Relaxed structures from a DFT study of these cases:
- the etch step (*Si)2(*SiBr)SiBr + F2(g) → (*Si)2SiBrF + *SiBrF (F2 breaking the Si-Si dimer bond) on Si(100)-(2×1), with one Br on each dimer atom
- the etch step F2(g) → 2 F (near the surface, with no covalent bond to it), with none of the surface's bonds parted (the first reaction of F2 near the Si-Si dimer bond of (*Si)2(*SiBr)SiBr) on Si(100)-(2×1), with one Br on each dimer atom

They can include metastable forms, forms that only their symmetry keeps from distorting, and reference structures, such as a clean host or a free molecule. Many lattices were held, and may come from another functional. Learned potentials proposed many of the starting structures, and made any amorphous part.

A slab (8 Br, 2 F, 16 H and 56 Si atoms), relaxed in r2SCAN+rVV10 with the first 32 atoms held:
82
Lattice="10.8715 0 0 0 10.8715 0 0 0 27.5" pbc="T T F"
H 0.806 0.806 6.004
H 6.24 0.804 6
H 1.912 1.912 6.004
H 7.349 1.914 6
H 3.524 3.524 6.004
H 8.958 3.522 6
H 4.63 4.63 6.004
H 10.067 4.632 6
H 0.804 6.24 6
H 6.242 6.242 6.004
H 1.914 7.349 6
H 7.348 7.348 6.004
H 3.522 8.958 6
H 8.959 8.959 6.004
H 4.632 10.067 6
H 10.066 10.066 6.004
Si 0 0 6.927
Si 5.436 0 6.927
Si 2.718 2.718 6.927
Si 8.154 2.718 6.927
Si 0 5.436 6.927
Si 5.436 5.436 6.927
Si 2.718 8.154 6.927
Si 8.154 8.154 6.927
Si 4.077 1.359 8.286
Si 9.513 1.359 8.286
Si 1.359 4.077 8.286
Si 6.795 4.077 8.286
Si 4.077 6.795 8.286
Si 9.513 6.795 8.286
Si 1.359 9.513 8.286
Si 6.795 9.513 8.286
Si 8.132 0.022 9.64
Si 5.458 2.695 9.641
Si 10.85 2.74 9.641
Si 8.175 5.414 9.64
Si 2.696 5.457 9.64
Si 0.022 8.131 9.641
Si 5.414 8.176 9.641
Si 2.741 10.849 9.641
Si 1.359 1.357 10.916
Si 4.076 4.076 10.916
Si 6.795 6.795 10.917
Si 9.511 9.512 10.917
Si 6.795 1.357 11.075
Si 9.512 4.077 11.074
Si 1.361 6.793 11.074
Si 4.076 9.512 11.076
Si 2.717 2.718 12.236
Si 5.434 5.436 12.236
Si 8.153 8.154 12.237
Si 0 10.87 12.236
Si 8.155 2.715 12.47
Si 0.001 5.435 12.47
Si 2.719 8.152 12.472
Si 5.438 10.869 12.474
Si 9.579 1.291 13.718
Si 4.009 1.422 13.717
Si 1.422 4.006 13.717
Si 6.734 4.145 13.713
Si 4.147 6.73 13.72
Si 9.45 6.863 13.714
Si 6.859 9.442 13.723
Si 1.292 9.577 13.715
Si 2.213 0.5 14.926
Si 0.504 2.208 14.93
Si 4.925 3.236 14.912
Si 3.211 4.94 14.927
Si 7.658 5.938 14.922
Si 5.945 7.641 14.937
Si 10.367 8.659 14.928
Si 8.657 10.366 14.926
Br 8.131 0.014 17.02
Br 5.427 2.668 17.017
Br 10.862 2.708 17.029
Br 8.194 5.399 17.001
Br 2.674 5.458 17.01
Br 5.442 8.117 17.041
Br 0.009 8.151 17.025
Br 2.742 10.837 17.013
F 5.442 4.655 18.645
F 5.504 5.734 19.64

A slab (8 Br, 2 F, 16 H and 56 Si atoms), relaxed in r2SCAN+rVV10 with the first 32 atoms held:
82
Lattice="10.8715 0 0 0 10.8715 0 0 0 27.5" pbc="T T F"
H 0.806 0.806 6.004
H 6.24 0.804 6
H 1.912 1.912 6.004
H 7.349 1.914 6
H 3.524 3.524 6.004
H 8.958 3.522 6
H 4.63 4.63 6.004
H 10.067 4.632 6
H 0.804 6.24 6
H 6.242 6.242 6.004
H 1.914 7.349 6
H 7.348 7.348 6.004
H 3.522 8.958 6
H 8.959 8.959 6.004
H 4.632 10.067 6
H 10.066 10.066 6.004
Si 0 0 6.927
Si 5.436 0 6.927
Si 2.718 2.718 6.927
Si 8.154 2.718 6.927
Si 0 5.436 6.927
Si 5.436 5.436 6.927
Si 2.718 8.154 6.927
Si 8.154 8.154 6.927
Si 4.077 1.359 8.286
Si 9.513 1.359 8.286
Si 1.359 4.077 8.286
Si 6.795 4.077 8.286
Si 4.077 6.795 8.286
Si 9.513 6.795 8.286
Si 1.359 9.513 8.286
Si 6.795 9.513 8.286
Si 8.131 0.023 9.64
Si 5.457 2.696 9.641
Si 10.85 2.739 9.641
Si 8.176 5.414 9.64
Si 2.696 5.458 9.641
Si 0.022 8.132 9.641
Si 5.414 8.176 9.64
Si 2.74 10.849 9.64
Si 1.361 1.359 10.917
Si 4.076 4.078 10.918
Si 6.796 6.795 10.916
Si 9.513 9.515 10.917
Si 6.794 1.358 11.075
Si 9.512 4.076 11.073
Si 1.359 6.795 11.075
Si 4.076 9.513 11.074
Si 0 0.001 12.237
Si 2.718 2.718 12.237
Si 5.437 5.438 12.236
Si 8.155 8.153 12.236
Si 5.433 0 12.472
Si 8.152 2.719 12.47
Si -0.001 5.435 12.469
Si 2.718 8.155 12.471
Si 9.576 1.293 13.715
Si 4.013 1.429 13.721
Si 1.421 4.008 13.715
Si 6.726 4.143 13.718
Si 4.137 6.723 13.719
Si 9.449 6.864 13.716
Si 6.86 9.446 13.718
Si 1.293 9.58 13.717
Si 2.215 0.505 14.923
Si 0.503 2.21 14.927
Si 4.93 3.227 14.935
Si 3.214 4.929 14.928
Si 7.664 5.929 14.931
Si 5.948 7.63 14.914
Si 10.368 8.661 14.928
Si 8.657 10.367 14.926
Br 8.137 0.025 17.016
Br 5.448 2.742 17.033
Br 10.861 2.715 17.024
Br 8.214 5.415 17.011
Br 2.682 5.464 17.009
Br 0.013 8.159 17.025
Br 5.445 8.226 17.012
Br 2.738 10.86 17.017
F 5.448 6.292 18.648
F 5.424 5.214 19.657

A slab (8 Br, 2 F, 16 H and 56 Si atoms), relaxed in r2SCAN+rVV10 with the first 32 atoms held:
82
Lattice="10.8715 0 0 0 10.8715 0 0 0 27.5" pbc="T T F"
H 0.806 0.806 6.004
H 6.24 0.804 6
H 1.912 1.912 6.004
H 7.349 1.914 6
H 3.524 3.524 6.004
H 8.958 3.522 6
H 4.63 4.63 6.004
H 10.067 4.632 6
H 0.804 6.24 6
H 6.242 6.242 6.004
H 1.914 7.349 6
H 7.348 7.348 6.004
H 3.522 8.958 6
H 8.959 8.959 6.004
H 4.632 10.067 6
H 10.066 10.066 6.004
Si 0 0 6.927
Si 5.436 0 6.927
Si 2.718 2.718 6.927
Si 8.154 2.718 6.927
Si 0 5.436 6.927
Si 5.436 5.436 6.927
Si 2.718 8.154 6.927
Si 8.154 8.154 6.927
Si 4.077 1.359 8.286
Si 9.513 1.359 8.286
Si 1.359 4.077 8.286
Si 6.795 4.077 8.286
Si 4.077 6.795 8.286
Si 9.513 6.795 8.286
Si 1.359 9.513 8.286
Si 6.795 9.513 8.286
Si 8.129 0.028 9.639
Si 5.455 2.702 9.642
Si 10.844 2.743 9.638
Si 8.173 5.414 9.644
Si 2.699 5.458 9.644
Si 0.028 8.129 9.638
Si 5.417 8.17 9.641
Si 2.742 10.844 9.639
Si 1.354 1.356 10.901
Si 4.081 4.083 10.93
Si 6.79 6.788 10.929
Si 9.518 9.516 10.901
Si 6.793 1.37 11.074
Si 9.509 4.078 11.078
Si 1.362 6.793 11.079
Si 4.078 9.502 11.073
Si 0.001 0 12.224
Si 2.704 2.714 12.22
Si 8.167 8.157 12.218
Si 5.435 5.436 12.275
Si 5.435 0 12.455
Si 8.142 2.731 12.483
Si 0 5.435 12.472
Si 2.729 8.141 12.484
Si 9.576 1.295 13.7
Si 3.997 1.418 13.689
Si 1.432 4.009 13.708
Si 9.44 6.863 13.708
Si 6.874 9.454 13.687
Si 1.296 9.578 13.702
Si 6.732 4.156 13.771
Si 4.139 6.716 13.772
Si 2.198 0.509 14.91
Si 0.495 2.214 14.909
Si 4.912 3.195 14.92
Si 5.961 7.676 14.918
Si 10.376 8.658 14.908
Si 8.673 10.362 14.906
Si 3.193 4.914 14.982
Si 7.679 5.957 14.981
Br 5.497 2.28 16.893
Br 5.383 8.598 16.891
Br 2.626 0.038 17.04
Br 10.83 2.651 17.014
Br 2.409 5.433 16.977
Br 8.46 5.438 16.978
Br 0.035 8.224 17.015
Br 8.248 10.837 17.036
F 5.474 4.59 17.209
F 5.394 6.29 17.209

A slab (8 Br, 2 F, 16 H and 56 Si atoms), relaxed in r2SCAN+rVV10 with the first 32 atoms held:
82
Lattice="10.8715 0 0 0 10.8715 0 0 0 27.5" pbc="T T F"
H 0.806 0.806 6.004
H 6.24 0.804 6
H 1.912 1.912 6.004
H 7.349 1.914 6
H 3.524 3.524 6.004
H 8.958 3.522 6
H 4.63 4.63 6.004
H 10.067 4.632 6
H 0.804 6.24 6
H 6.242 6.242 6.004
H 1.914 7.349 6
H 7.348 7.348 6.004
H 3.522 8.958 6
H 8.959 8.959 6.004
H 4.632 10.067 6
H 10.066 10.066 6.004
Si 0 0 6.927
Si 5.436 0 6.927
Si 2.718 2.718 6.927
Si 8.154 2.718 6.927
Si 0 5.436 6.927
Si 5.436 5.436 6.927
Si 2.718 8.154 6.927
Si 8.154 8.154 6.927
Si 4.077 1.359 8.286
Si 9.513 1.359 8.286
Si 1.359 4.077 8.286
Si 6.795 4.077 8.286
Si 4.077 6.795 8.286
Si 9.513 6.795 8.286
Si 1.359 9.513 8.286
Si 6.795 9.513 8.286
Si 8.131 0.022 9.64
Si 5.458 2.695 9.641
Si 10.85 2.74 9.641
Si 8.176 5.413 9.64
Si 2.696 5.457 9.64
Si 0.022 8.131 9.641
Si 5.414 8.176 9.64
Si 2.74 10.849 9.64
Si 1.36 1.358 10.917
Si 4.076 4.076 10.917
Si 6.795 6.795 10.916
Si 9.512 9.513 10.916
Si 6.795 1.358 11.075
Si 9.512 4.077 11.074
Si 1.359 6.794 11.074
Si 4.076 9.513 11.075
Si 0 0 12.236
Si 2.718 2.717 12.237
Si 5.437 5.435 12.235
Si 8.154 8.153 12.235
Si 5.434 0 12.473
Si 8.153 2.718 12.471
Si 0 5.435 12.469
Si 2.717 8.155 12.47
Si 9.578 1.292 13.716
Si 4.012 1.426 13.721
Si 1.422 4.008 13.715
Si 6.725 4.14 13.716
Si 4.138 6.724 13.714
Si 9.448 6.863 13.715
Si 6.862 9.446 13.718
Si 1.291 9.578 13.717
Si 2.213 0.503 14.924
Si 0.503 2.21 14.927
Si 4.928 3.226 14.933
Si 3.215 4.93 14.924
Si 7.659 5.93 14.925
Si 5.945 7.634 14.914
Si 10.365 8.66 14.929
Si 8.658 10.369 14.927
Br 8.132 0.024 17.017
Br 5.441 2.743 17.033
Br 10.863 2.718 17.025
Br 8.194 5.414 17.009
Br 2.688 5.465 17.007
Br 0.007 8.157 17.027
Br 5.431 8.194 17.019
Br 2.736 10.854 17.018
F 5.459 6.234 18.698
F 5.449 5.176 19.714

A slab (8 Br, 2 F, 16 H and 56 Si atoms), relaxed in r2SCAN+rVV10 with the first 32 atoms held:
82
Lattice="10.8715 0 0 0 10.8715 0 0 0 27.5" pbc="T T F"
H 0.806 0.806 6.004
H 6.24 0.804 6
H 1.912 1.912 6.004
H 7.349 1.914 6
H 3.524 3.524 6.004
H 8.958 3.522 6
H 4.63 4.63 6.004
H 10.067 4.632 6
H 0.804 6.24 6
H 6.242 6.242 6.004
H 1.914 7.349 6
H 7.348 7.348 6.004
H 3.522 8.958 6
H 8.959 8.959 6.004
H 4.632 10.067 6
H 10.066 10.066 6.004
Si 0 0 6.927
Si 5.436 0 6.927
Si 2.718 2.718 6.927
Si 8.154 2.718 6.927
Si 0 5.436 6.927
Si 5.436 5.436 6.927
Si 2.718 8.154 6.927
Si 8.154 8.154 6.927
Si 4.077 1.359 8.286
Si 9.513 1.359 8.286
Si 1.359 4.077 8.286
Si 6.795 4.077 8.286
Si 4.077 6.795 8.286
Si 9.513 6.795 8.286
Si 1.359 9.513 8.286
Si 6.795 9.513 8.286
Si 8.135 0.019 9.634
Si -0.001 2.742 9.642
Si 5.452 2.702 9.644
Si 8.16 5.426 9.629
Si 0.026 8.128 9.644
Si 5.412 8.155 9.642
Si 2.727 10.865 9.629
Si 2.699 5.454 9.661
Si 1.392 1.383 10.949
Si 6.77 6.761 10.948
Si 9.513 9.511 10.913
Si 4.082 4.071 10.953
Si 9.541 4.127 11.025
Si 4.027 9.485 11.025
Si 6.796 1.359 11.057
Si 1.358 6.798 11.095
Si 0.017 0.001 12.22
Si 8.152 8.135 12.219
Si 2.749 2.732 12.322
Si 5.421 5.404 12.321
Si 8.221 2.746 12.371
Si 5.409 10.805 12.371
Si 10.847 5.467 12.497
Si 2.687 8.179 12.499
Si 9.606 1.348 13.631
Si 6.805 9.418 13.63
Si 4.037 1.27 13.704
Si 6.883 4.117 13.703
Si 1.388 4.045 13.764
Si 4.107 6.763 13.764
Si 9.44 6.932 13.77
Si 1.221 9.585 13.771
F 4.163 3.993 14.643
Si 8.514 10.51 14.749
Si 0.499 2.214 14.941
Si 5.318 2.837 14.908
Si 5.939 7.652 14.941
Si 2.197 0.482 14.951
Si 7.672 5.956 14.95
Si 10.187 8.837 14.986
Si 2.715 5.435 15.148
Br 1.304 6.852 16.124
F 3.243 4.9 16.567
Br 7.715 0.436 16.662
Br 0.014 2.715 17.05
Br 8.23 5.442 17.036
Br 2.718 10.796 17.034
Br 5.371 2.791 17.102
Br 5.443 8.135 17.051
Br 10.139 8.885 17.242

A slab (8 Br, 2 F, 16 H and 56 Si atoms), relaxed in r2SCAN+rVV10 with the first 32 atoms held:
82
Lattice="10.8715 0 0 0 10.8715 0 0 0 27.5" pbc="T T F"
H 0.806 0.806 6.004
H 6.24 0.804 6
H 1.912 1.912 6.004
H 7.349 1.914 6
H 3.524 3.524 6.004
H 8.958 3.522 6
H 4.63 4.63 6.004
H 10.067 4.632 6
H 0.804 6.24 6
H 6.242 6.242 6.004
H 1.914 7.349 6
H 7.348 7.348 6.004
H 3.522 8.958 6
H 8.959 8.959 6.004
H 4.632 10.067 6
H 10.066 10.066 6.004
Si 0 0 6.927
Si 5.436 0 6.927
Si 2.718 2.718 6.927
Si 8.154 2.718 6.927
Si 0 5.436 6.927
Si 5.436 5.436 6.927
Si 2.718 8.154 6.927
Si 8.154 8.154 6.927
Si 4.077 1.359 8.286
Si 9.513 1.359 8.286
Si 1.359 4.077 8.286
Si 6.795 4.077 8.286
Si 4.077 6.795 8.286
Si 9.513 6.795 8.286
Si 1.359 9.513 8.286
Si 6.795 9.513 8.286
Si 8.133 0.017 9.636
Si 0.012 2.721 9.625
Si 5.454 2.693 9.639
Si 8.141 5.432 9.626
Si 2.7 5.461 9.639
Si 0.021 8.137 9.636
Si 5.412 8.176 9.661
Si 2.743 10.849 9.662
Si 4.077 4.077 10.917
Si 9.513 9.513 10.919
Si 1.386 1.372 10.965
Si 9.513 4.076 10.964
Si 6.768 6.783 10.965
Si 6.784 1.341 11.062
Si 1.37 6.813 11.062
Si 4.078 9.512 11.113
Si 8.122 8.188 12.248
Si 0.032 10.837 12.248
Si 2.714 2.794 12.296
Si 5.44 5.362 12.296
Si 8.247 2.673 12.352
Si 10.779 5.481 12.351
Si 5.407 0.048 12.516
Si 2.749 8.104 12.517
Si 1.205 4.051 13.63
Si 6.949 4.106 13.627
Si 9.562 1.243 13.688
Si 9.464 6.909 13.686
Si 4.048 1.562 13.801
Si 4.106 6.591 13.805
Si 6.804 9.439 13.755
Si 1.354 9.587 13.754
Si 2.223 0.568 14.941
Si 0.442 2.212 14.89
Si 7.712 5.943 14.892
Si 5.932 7.588 14.94
Si 10.382 8.68 14.915
Si 8.649 10.342 14.921
Si 5.466 3.047 15.068
Si 2.693 5.102 15.076
F 3.017 3.622 15.719
F 5.139 4.519 15.726
Br 5.864 1.914 16.892
Br 2.322 6.213 16.919
Br 10.869 2.841 16.973
Br 8.149 5.321 16.978
Br 5.548 8.17 17.051
Br 10.575 8.18 17.067
Br 8.475 10.823 17.08
Br 2.604 10.866 17.055
